Computed values

[r2SCAN+rVV10] Cs2PuBr2Cl4 (I4/mmm): electron effective mass = 33.00 m_0